cubic Fe2V5Si (Pn-3m, no. 224) by r2SCAN meta-GGA → formation energy -0.20 eV/atom
BaYGe2 (C2/m) by r2SCAN meta-GGA → formation energy -0.81 eV/atom
KGa2Te6Cl9 (P1) by r²SCAN+rVV10 → formation energy -0.98 eV/atom
monoclinic Hf2MnCaSe6 (P2/m, no. 10) by r2SCAN meta-GGA → formation energy -1.53 eV/atom
triclinic HfCrBaO6 (P1, no. 1) by r2SCAN meta-GGA → formation energy -2.90 eV/atom
monoclinic PdLa2S5 (Pc, no. 7) by r²SCAN+rVV10 → formation energy -1.73 eV/atom
monoclinic TaSnCu2Te5 (P2/c, no. 13) by r²SCAN+rVV10 → formation energy -0.24 eV/atom
Cu3CdSbS5 (C2221) by r²SCAN+rVV10 → formation energy -0.37 eV/atom
monoclinic Sc2SiTe5 (C2/m, no. 12) by r²SCAN+rVV10 → formation energy -0.92 eV/atom
orthorhombic PdFe3Ba2As4 (Ibam, no. 72) by r2SCAN meta-GGA → formation energy -0.73 eV/atom
orthorhombic Cu3Ag4F10 (Immm, no. 71) by r²SCAN+U → formation energy -1.51 eV/atom
monoclinic AlInBeSiN4 (Pc, no. 7) by HSE06 hybrid DFT → formation energy -0.96 eV/atom
trigonal In5ScO4 (P-3m1, no. 164) by r2SCAN meta-GGA → formation energy -1.61 eV/atom
monoclinic SbAs3Te6 (P2_1/m, no. 11) by r²SCAN+rVV10 → formation energy -0.01 eV/atom
HfCo3 (R-3m) by r2SCAN meta-GGA → formation energy -0.19 eV/atom
PbF2 (P-62m) by r2SCAN meta-GGA → formation energy -2.54 eV/atom [experimental value: PbF2 (phase not stated): formation enthalpy = -663 kJ/mol (298 K)]
hexagonal Rh2GeS5 (P-6m2, no. 187) by r²SCAN+rVV10 → formation energy -0.29 eV/atom
monoclinic MgSiO3 (C2/m, no. 12) by r2SCAN meta-GGA → formation energy -3.03 eV/atom [experimental value: MgSiO3 (enstatite, Pbca): formation enthalpy = -1550 kJ/mol, or -3.2129 eV/atom (298 K)]
Zn5CN2 (P2221) by r²SCAN+rVV10 → formation energy -0.03 eV/atom
Li2Mn2GaTe5 (Cc) by r2SCAN meta-GGA → formation energy -0.65 eV/atom
SnIrTeSe6 (P312) by r²SCAN+rVV10 → formation energy -0.06 eV/atom
tetragonal Zn2PdNb (P4/mmm, no. 123) by r2SCAN meta-GGA → formation energy -0.31 eV/atom
Mo3Ge2 (P-1) by r2SCAN meta-GGA → formation energy -0.07 eV/atom
PtN2O7 (P-1) by HSE06+D3 → formation energy -0.19 eV/atom